We ran harmonic transition-state theory on optB88-vdW//rev-vdW-DF2 on MoOF(ads) → MoF(ads) + O(ads) on Mo(110) at a N precoverage of 7.1 nm⁻² (periodic surface cell of 1.12 square nanometres) (remark: the same calculation in rev-vdW-DF2 missed its lab check on clean surfaces' barriers; the layer rearranges into a higher form than its reference, and a lower one may exist; the barrier may be too high, as the path starts above the reactants' lowest state; the saddle has no imaginary mode on a rigid slab) and found that its log10 of the forward rate coefficient in s⁻¹ at 200 °C is 8.4, its log10 of the forward rate coefficient in s⁻¹ at 300 °C is 9.1, its log10 of the forward rate coefficient in s⁻¹ at 400 °C is 9.6 and its log10 k_b (s⁻¹ per site, unit coverages) at 300 °C is 4.0.
When (CH3)2NNH2* dissociation into N(CH3)2* and NH2* on Ru(0001) is calculated with harmonic transition-state theory on rev-vdW-DF2 (remark: this method missed its lab check on barriers), the log10 of the forward rate coefficient in s⁻¹ at 200 °C is 10.3, the log10 of the forward rate coefficient in s⁻¹ at 300 °C is 10.8, the log10 of the forward rate coefficient in s⁻¹ at 400 °C is 11.2, the log10 k_b (s⁻¹ per site, unit coverages) at 300 °C is -3.1 and the log10 of the fraction of gas-phase collisions with the surface that lead to reaction at 300 °C is 0.0.